Calculated properties

Within r2SCAN+rVV10, an individual Ga atom on an uncovered InAs(110) substrate (remark: this method missed its lab check on metal adatoms) is found to have an adsorption energy from the free atom (negative if bound) of -2.023 eV.

the aqueous cleavage of the Sn-O bond of Sn(CH3)(OH)2-OSn(OH)2CH3 (a cluster model of a tin-oxo resist) by HBr (3 further explicit waters, etchant at 1 mol/L, its parts already together, a path on which the metal first binds the new group) was studied in ωB97M-V/C-PCM//B3LYP-D4 (remark: this method missed its lab check; the change with temperature is unreliable; the metal has fewer neighbors than in many solids, so may react far more easily than its film; the metal may hold too few waters; ωB97M-V's barriers on metals are below measured ones; forms with a further bridge, which can be much lower, were left out), where its log10 of the Eyring rate per bond in s⁻¹ (80 °C, 1 mol/L of preassociated etchant) equals 8.6.

Within HSE06 on r2SCAN geometries, Ti on Ga's site at the As core of the 30° Shockley partial in GaAs [F-43m] (Burgers vector 1/6⟨112⟩, line along ⟨110⟩, glide plane (111), core structure: glide set, with its core atoms paired along the line, one defect per 16.0 Å of line) (remark: not checked against measurements; includes the potential of a charged line, which depends on the cell) is found to have a transition level above the bulk valence band (0/-1, at the core) of 0.66 eV and a transition level above the bulk valence band (-1/-2, at the core) of 0.68 eV.

Within PBEsol on HSE06 geometries, a complex of substitutional tellurium and substitutional gallium in Si-I (charge 0, spin 1/2, about C3v symmetry, nucleus: Ga with 3 Si at 2.37 Å and 1 Te at 2.72 Å, part of the defect, 4.32 Å from the atom with the most spin) (remark: the cell is far too small for this state; sensitive to the k-mesh; the isotropic part lacks core polarization) is found to have an isotropic ⁶⁹Ga hyperfine coupling a of 16.2 MHz and an axial ⁶⁹Ga hyperfine coupling b (A∥ = a + 2b) of 3.60 MHz.

A complex of magnesium incorporated on the silicon sublattice and carbon incorporated on the silicon sublattice in β-Si3N4 (charge -1, spin 1/2, about C1 symmetry, nucleus: Si with 4 N at 1.70 to 1.74 Å, 1.7 Å from the atom with the most spin) was studied in PBEsol on HSE06 geometries (remark: the isotropic part lacks core polarization), where its isotropic ²⁹Si hyperfine coupling a equals 21.6 MHz and its axial ²⁹Si hyperfine coupling b (A∥ = a + 2b) equals -0.91 MHz.

Within HSE06 ΔSCF on r2SCAN+rVV10 geometries, an O atom (bonded to Mo) of intact adsorbed MoO2Cl2 on hydroxyl-covered m-HfO2(-111) with terminal OH at 2.3/nm², bridging OH at 2.3/nm² and H2O at 2.3/nm² (surface concentration Γ = 0.76 nm⁻²) (remark: not checked against measurements; a bond of the surface opens) is found to have a core-level O 1s binding-energy shift (relative to O bonded to Mo in gaseous MoO2Cl2) of -2.35 eV.

Within rev-vdW-DF2 + harmonic transition-state theory, F migration toward the surface in the N-terminated ε-phase TaN(10-11) slab (weakest-bound F_ads of 4 per cell (4.8 atoms nm⁻²), starting 2.15–4.3 Å below the surface and ending in the first 2.15 Å below it, both at minimum-energy sites, coadsorbates staying on the surface) (remark: not checked against measurements; the saddle leads to a state with a displaced host atom) is found to have a log10 of the rate constant in s⁻¹ (200 °C) of -0.8, a log10 of the rate constant in s⁻¹ (300 °C) of 1.6 and a log10 of the rate constant in s⁻¹ (400 °C) of 3.3.

F on O's site next to Li on Ga's site in beta-Ga2O3 [C2/m] (charge -1, on the O site with 3 Ga at 1.84 to 1.94 Å and the Ga site with 4 O at 1.84 to 1.87 Å) was studied in DFT-r2SCAN (remark: such values missed their lab check), where its initial-state O 1s binding-energy shift from the perfect crystal (mean over 2 atoms 2.3 Å from the defect's centre) equals -1.75 eV, its initial-state O 1s binding-energy shift from the perfect crystal (one atom 2.5 Å from the defect's centre) equals -1.42 eV, its initial-state O 1s binding-energy shift from the perfect crystal (mean over 2 atoms 3.1 Å from the defect's centre) equals -0.13 eV, its initial-state O 1s binding-energy shift from the perfect crystal (mean over 2 atoms 3.2 Å from the defect's centre) equals -0.29 eV, its initial-state O 1s binding-energy shift from the perfect crystal (one atom 3.5 Å from the defect's centre) equals -0.04 eV and its initial-state O 1s binding-energy shift from the perfect crystal (mean over 2 atoms 3.6 Å from the defect's centre) equals -0.12 eV.

gaseous TaH (name: tantalum monohydride) was studied in binary-encounter-Bethe (BEB) theory on G0W0 levels//ωB97X-D3(BJ) (remark: not checked against measurements; a ground state's spin is unsure), where its peak total electron-impact ionization cross section equals 8.09 Å² and its electron energy at the peak of the ionization cross section equals 48 eV.

the ring-opening step cyclo[CCCHCH(O)CH]* -> CHCCCHCHO* on the Rh(100) surface was studied in harmonic transition-state theory on optB88-vdW//rev-vdW-DF2 (remark: the same calculation in rev-vdW-DF2 missed its lab check on barriers), where its log10 of the forward rate constant in s⁻¹ (200 °C) equals 2.8, its log10 of the forward rate constant in s⁻¹ (300 °C) equals 4.8, its log10 of the forward rate constant in s⁻¹ (400 °C) equals 6.2 and its log10 of the backward rate constant in s⁻¹ (300 °C) equals -2.4.

A complex of vanadium incorporated on the silicon sublattice and chlorine incorporated on the carbon sublattice in 4H-SiC (on the quasi-cubic site of C and the quasi-cubic site of Si, net spin 2 μB at charge +2 and 3 μB at charge +1) was studied in DD-r2SCAN (remark: the spin is unsure; such values missed their lab check), where its relaxation energy (charge +2, from the geometry of charge +1) equals 0.73 eV, its Huang Rhys factor (charge +2, from the geometry of charge +1) equals 14, its effective phonon energy (charge +2, along the +2/+1 configuration coordinate) equals 49 meV, its relaxation energy (charge +1, from the geometry of charge +2) equals 0.41 eV, its Huang Rhys factor (charge +1, from the geometry of charge +2) equals 8.1 and its effective phonon energy (charge +1, along the +2/+1 configuration coordinate) equals 44 meV.

The reaction Si-N + H2 → Si-H + H-N of one molecule with one Si-N bond in hydrogenated amorphous silicon carbonitride (SiCN:H) with 21% H (modelled as Si46N32C26H28) (at one 1.81 Å bond picked as typical, with the attacked Si bonded to 3 N and 1 C, and the leaving N to 3 Si at angles of 113° and 121° to the bond) was studied in r2SCAN+rVV10 (remark: not checked against measurements; the glass is a bond-switching model; other bonds change too; this glass's gap and easiest reactions may be those of defects), where its energy of the molecule beside the bond before it reacts (relative to the free gas and the empty glass) equals 0.57 eV.

Within r2SCAN+rVV10, the removal of one surface atom as CF4(g) on diamond(111), with one H on each top C atom, after replacing 4.6 H per nm² by F (0.88 nm² surface cell) (remark: not checked against measurements; an upper bound; its electronic state is in doubt) is found to have a removal energy (at the easiest site found, with any ligands taken from the surface) of 10.36 eV.

Within HSE06 ΔSCF on r2SCAN geometries, an In atom (with a share of the trapped electrons; neighbours O at 2.15, 2.18, 2.23 and 2.27 Å; nearest metal In at 2.77 Å; 3.96 Å from the defect) at interstitial H (charge -1; as a hydroxyl; nearest metals Ga at 2.4 Å, In at 2.5 Å, In at 2.6 Å, Ga at 2.6 Å and Ga at 2.8 Å) in amorphous In-Ga oxide (In:Ga = 1:1) (remark: not checked against measurements; a learned potential made the glass; it may ionize in a larger cell; metals trap two of the electrons, and in HSE06 such forms are almost never as stable as charge +1; includes a lasting rearrangement of the glass; without the cell's charged background, about 0.2 eV higher per unit of positive charge) is found to have a core-level In 3d binding-energy shift (relative to its element's mean in the defect-free film) of -0.62 eV.

Phosphorus incorporated on the silicon sublattice in sinoite (Si2N2O) (total magnetic moment 0 μB for q = -1 and 1 μB for q = -2) was studied in HISS (remark: it has rearranged away from the named sites; one charge is never the lowest (negative U); such values missed their lab check), where its relaxation energy (charge -1, from the geometry of charge -2) equals 2.72 eV.

Within DFT-r2SCAN, erbium incorporated on the magnesium sublattice in ordered Mg0.25Zn0.75Se [P-43m] (atomically ordered alloy) is found to have a distance from the Er atom to its nearest neighbour, Se (charge +1) of 2.69 Å and a displacement of the Er atom from the lattice site (charge +1) of 0.02 Å.